First-principles data

Task: estimate the LAK on r²SCAN geometries result for a Ga atom (with a share of the trapped electrons; neighbours O at 1.85, 1.89 and 1.90 Å; nearest metal In at 2.67 Å; 5.32 Å from the defect) at interstitial H (charge -1; as a hydroxyl; nearest metals Ga at 2.4 Å, In at 2.4 Å, In at 2.7 Å, Ga at 2.9 Å and In at 2.9 Å) in amorphous oxide with a metal composition of In:Ga:Zn = 5:1:3 (remark: such values missed their lab check; a learned potential made the glass; the structure isn't a minimum in HSE06; metals trap two of the electrons, and in HSE06 such forms are almost never as stable as charge +1; includes a lasting rearrangement of the glass).
Answer: ⁷¹Ga quadrupole coupling C_Q (eQV_zz/h) 22.4 MHz and EFG asymmetry parameter η 0.46

Task: estimate the LAK on r²SCAN geometries result for a Ga atom (bonded to 4 O; 3.85 Å from the defect) (the higher in coupling of 2 such) at interstitial H (charge -1; as a hydroxyl; nearest metals Ga at 2.4 Å, Ga at 2.5 Å, Zn at 2.5 Å, Zn at 2.7 Å and In at 2.9 Å) in underdense amorphous InGaZnO₄ of density 5.53 g/cm³ (remark: such values missed their lab check; a learned potential made the glass; metals trap two of the electrons, and in HSE06 such forms are almost never as stable as charge +1; includes a lasting rearrangement of the glass).
Answer: ⁷¹Ga quadrupole coupling C_Q (eQV_zz/h) 13.9 MHz

Task: estimate the DFT-r2SCAN result for a Ga atom (neighbours O at 1.87, 1.89, 1.95 and 1.98 Å; H at 1.93 Å; nearest metal In at 3.03 Å; 1.93 Å from the defect) at an O vacancy holding one H (charge -1; as H on metal; the missing O was bonded to 3 In and 1 Ga; nearest metals In at 1.7 Å, Ga at 2.2 Å, In at 2.2 Å, Ga at 2.5 Å and Ga at 3.5 Å) in amorphous indium gallium oxide with an atomic In:Ga ratio of 2:1 (remark: such values missed their lab check; a learned potential made the glass; metals trap two of the electrons, and in HSE06 such forms are almost never as stable as charge +1).
Answer: ⁷¹Ga quadrupole coupling C_Q (eQV_zz/h) 10.3 MHz and EFG asymmetry parameter η 0.38

Task: estimate the LAK on r²SCAN geometries result for a Ga atom (bonded to 4 O; 3.91 Å from the defect) at interstitial H (charge +1; as a hydroxyl; nearest metals Ga at 2.4 Å, Ga at 2.6 Å, Ga at 2.6 Å, Ga at 2.8 Å and Ga at 3.4 Å) in amorphous gallium zinc oxide with an atomic Ga:Zn ratio of 5:1 (remark: such values missed their lab check; a learned potential made the glass; includes a lasting rearrangement of the glass; the sign means little, as η is near 1).
Answer: ⁷¹Ga quadrupole coupling C_Q (eQV_zz/h) -14.7 MHz

Q: What does HSE06 on r²SCAN geometries give for a Ga atom (bonded to 4 O; 2.25 Å from the defect) at interstitial H (charge -1; as H on metal; nearest metals Ga at 1.6 Å, Ga at 2.3 Å, Zn at 2.6 Å, Zn at 3.1 Å and Zn at 3.3 Å) in amorphous oxide with a metal composition of In:Ga:Zn = 1:3:6 (remark: such values missed their lab check; a learned potential made the glass; usually not the lowest form at this charge)?
A: The ⁷¹Ga quadrupole coupling C_Q (eQV_zz/h) is -22.4 MHz.

Task: estimate the HSE06 on r²SCAN geometries result for a Ga atom (bonded to 5 O; 3.94 Å from the defect) at interstitial H (charge -1; as H on metal; nearest metals Ga at 1.7 Å, Ga at 1.8 Å, Ga at 2.3 Å, Ga at 2.8 Å and In at 3.3 Å) in amorphous indium gallium oxide with an atomic In:Ga ratio of 1:5 (remark: such values missed their lab check; a learned potential made the glass; usually not the lowest form at this charge).
Answer: ⁷¹Ga quadrupole coupling C_Q (eQV_zz/h) 17.3 MHz

Task: estimate the LAK on r²SCAN geometries result for a Ga atom (bonded to 4 O; 3.84 Å from the defect) at an O vacancy (charge +2; the missing O was bonded to 2 In and 2 Zn; nearest metals Zn at 1.7 Å, In at 2.6 Å, Ga at 3.0 Å, Zn at 3.1 Å and Zn at 3.2 Å) in amorphous oxide with a metal composition of In:Ga:Zn = 1:1:2 (remark: such values missed their lab check; a learned potential made the glass; includes a lasting rearrangement of the glass).
Answer: ⁷¹Ga quadrupole coupling C_Q (eQV_zz/h) -23.5 MHz

Q: What does LAK on r²SCAN geometries give for a Ga atom (bonded to 4 O; 3.69 Å from the defect) at interstitial H (charge -1; as H on metal; nearest metals Ga at 1.7 Å, Ga at 1.7 Å, Ga at 2.8 Å, Ga at 3.1 Å and Zn at 3.3 Å) in amorphous oxide with a metal composition of In:Ga:Zn = 2:1:1 (remark: such values missed their lab check; a learned potential made the glass; usually not the lowest form at this charge)?
A: The ⁷¹Ga quadrupole coupling C_Q (eQV_zz/h) is -16.9 MHz.

Task: estimate the LAK on r²SCAN geometries result for a Ga atom (bonded to 4 O at 1.84 to 1.89 Å) (the higher in coupling of 2 such) in amorphous gallium zinc oxide with an atomic Ga:Zn ratio of 1:1 (defect-free, melt-quenched sample 2) (remark: such values missed their lab check; a learned potential made the glass).
Answer: ⁷¹Ga quadrupole coupling C_Q (eQV_zz/h) 12.6 MHz

Task: estimate the DFT-r2SCAN result for a Ga atom (bonded to 4 O; 3.69 Å from the defect) at an O vacancy holding one H (charge -1; as H on metal; the missing O was bonded to 3 In and 1 Ga; nearest metals Ga at 2.3 Å, In at 2.3 Å, In at 2.4 Å, In at 2.5 Å and Zn at 3.1 Å) in amorphous oxide with a metal composition of In:Ga:Zn = 1:2:1 (remark: such values missed their lab check; a learned potential made the glass; it may ionize in a larger cell; metals trap two of the electrons, and in HSE06 such forms are almost never as stable as charge +1; includes a lasting rearrangement of the glass).
Answer: ⁷¹Ga quadrupole coupling C_Q (eQV_zz/h) 16.1 MHz and EFG asymmetry parameter η 0.22

Q: What does HSE06 on r²SCAN geometries give for a Ga atom (neighbours O at 1.81, 1.84, 1.86 and 1.87 Å; nearest metal Zn at 3.00 Å; 3.27 Å from the defect) at interstitial H (charge +1; as a hydroxyl; nearest metals In at 2.5 Å, Zn at 2.5 Å, Zn at 2.5 Å, Ga at 2.7 Å and Ga at 3.0 Å) in amorphous oxide with a metal composition of In:Ga:Zn = 3:1:2 (remark: such values missed their lab check; a learned potential made the glass)?
A: The ⁷¹Ga quadrupole coupling C_Q (eQV_zz/h) is -15.4 MHz and the EFG asymmetry parameter η is 0.85.

Task: estimate the DFT-r2SCAN result for a Ga atom (bonded to 5 O; to 6 O without the defect; 2.15 Å from the defect) at an O vacancy (charge +2; the missing O was bonded to 2 In, 1 Ga and 1 Zn; nearest metals In at 2.1 Å, Ga at 2.2 Å, Zn at 2.5 Å, Zn at 3.6 Å and In at 3.6 Å) in amorphous oxide with a metal composition of In:Ga:Zn = 1:3:2 (remark: such values missed their lab check; a learned potential made the glass).
Answer: ⁷¹Ga quadrupole coupling C_Q (eQV_zz/h) 26.0 MHz and EFG asymmetry parameter η 0.21

Q: What does DFT-r2SCAN give for a Ga atom (bonded to 5 O; 3.22 Å from the defect) at an O vacancy holding one H (charge +1; as H on metal; the missing O was bonded to 4 Ga; nearest metals Ga at 1.8 Å, Ga at 2.1 Å, Ga at 2.2 Å, Ga at 2.3 Å and Ga at 3.4 Å) in amorphous form of Ga₂O₃ (remark: such values missed their lab check; a learned potential made the glass)?
A: The ⁷¹Ga quadrupole coupling C_Q (eQV_zz/h) is -16.7 MHz and the EFG asymmetry parameter η is 0.55.

Task: estimate the DFT-r2SCAN result for a Ga atom (bonded to 4 O; 3.49 Å from the defect) at interstitial H (charge -1; as a hydroxyl; nearest metals Ga at 2.4 Å, Zn at 2.5 Å, Zn at 2.5 Å, Zn at 2.6 Å and Zn at 3.0 Å) in amorphous gallium zinc oxide with an atomic Ga:Zn ratio of 1:2 (remark: such values missed their lab check; a learned potential made the glass; it may ionize in a larger cell; metals trap two of the electrons, and in HSE06 such forms are almost never as stable as charge +1).
Answer: ⁷¹Ga quadrupole coupling C_Q (eQV_zz/h) 24.7 MHz and EFG asymmetry parameter η 0.51

Q: What does LAK on r²SCAN geometries give for a Ga atom (bonded to 5 O; 2.29 Å from the defect) at interstitial H (charge +1; as a hydroxyl; nearest metals Ga at 2.3 Å, Zn at 2.4 Å, Ga at 2.5 Å, Ga at 2.9 Å and In at 3.3 Å) in amorphous In-Ga-Zn oxide (In:Ga:Zn = 2:1:2) (remark: such values missed their lab check; a learned potential made the glass; includes a lasting rearrangement of the glass)?
A: The ⁷¹Ga quadrupole coupling C_Q (eQV_zz/h) is -10.2 MHz.

Task: estimate the LAK on r²SCAN geometries result for a Ga atom (bonded to 4 O at 1.79 to 1.89 Å) in amorphous oxide with a metal composition of In:Ga:Zn = 1:1:4 (defect-free, melt-quenched sample 3) (remark: such values missed their lab check; a learned potential made the glass; the sign means little, as η is near 1).
Answer: ⁷¹Ga quadrupole coupling C_Q (eQV_zz/h) 11.1 MHz

Task: estimate the LAK on r²SCAN geometries result for a Ga atom (bonded to 5 O at 1.89 to 2.03 Å) in amorphous oxide with a metal composition of In:Ga:Zn = 4:2:3 (defect-free, melt-quenched sample 3) (remark: such values missed their lab check; a learned potential made the glass).
Answer: ⁷¹Ga quadrupole coupling C_Q (eQV_zz/h) 13.4 MHz

Task: estimate the DFT-r2SCAN result for a Ga atom (bonded to 6 O; to 5 O without the defect; 3.82 Å from the defect) at an O vacancy holding one H (charge -1; as H on metal; the missing O was bonded to 2 Ga and 1 Zn; nearest metals Ga at 1.4 Å, Zn at 1.5 Å, Ga at 2.1 Å, Zn at 3.1 Å and Ga at 3.3 Å) in amorphous gallium zinc oxide with an atomic Ga:Zn ratio of 2:1 (remark: such values missed their lab check; a learned potential made the glass; metals trap two of the electrons, and in HSE06 such forms are almost never as stable as charge +1).
Answer: ⁷¹Ga quadrupole coupling C_Q (eQV_zz/h) 12.8 MHz and EFG asymmetry parameter η 0.53

Q: What does DFT-r2SCAN give for a Ga atom (bonded to 4 O; 3.60 Å from the defect) at an O vacancy holding one H (charge +1; as H on metal; the missing O was bonded to 1 In and 2 Ga; nearest metals Ga at 1.7 Å, In at 2.0 Å, Ga at 2.8 Å, Ga at 2.9 Å and Ga at 3.3 Å) in amorphous oxide with a metal composition of In:Ga:Zn = 2:3:1 (remark: such values missed their lab check; a learned potential made the glass)?
A: The ⁷¹Ga quadrupole coupling C_Q (eQV_zz/h) is 21.6 MHz and the EFG asymmetry parameter η is 0.69.

Q: What does DFT-r2SCAN give for a Ga atom (bonded to 5 O at 1.86 to 2.13 Å) (the lower in coupling of 2 such) in amorphous oxide with a metal composition of In:Ga:Zn = 4:1:1 (defect-free, melt-quenched sample 4) (remark: such values missed their lab check; a learned potential made the glass)?
A: The ⁷¹Ga quadrupole coupling C_Q (eQV_zz/h) is 6.1 MHz and the EFG asymmetry parameter η is 0.71.

Q: What does DFT-r2SCAN give for a Ga atom (bonded to 4 O at 1.84 to 2.00 Å) in amorphous oxide with a metal composition of In:Ga:Zn = 3:1:1 (defect-free, melt-quenched sample 4) (remark: such values missed their lab check; a learned potential made the glass)?
A: The ⁷¹Ga quadrupole coupling C_Q (eQV_zz/h) is 24.4 MHz and the EFG asymmetry parameter η is 0.19.

Task: estimate the HSE06 on r²SCAN geometries result for a Ga atom (bonded to 4 O at 1.78 to 1.90 Å) in amorphous oxide with a metal composition of In:Ga:Zn = 2:2:1 (defect-free, melt-quenched sample 7) (remark: such values missed their lab check; a learned potential made the glass).
Answer: ⁷¹Ga quadrupole coupling C_Q (eQV_zz/h) -20.9 MHz